Computed values

* 3C-SiC, As interstitial defect, charge +1, 2 unpaired electrons, no free-carrier scattering, 1e20 defects/cm³: r2SCAN + T-matrix and Boltzmann transport (remark: this method missed its lab check on dopants that give free carriers; the defect's scattering is probably a little low; leaves out scattering by the defect's spin or reorientation; may not be converged in the phonon mesh) lattice thermal conductivity at 300 K (with only the defect's force-constant change, as if it had no mass) 195 W/(m K)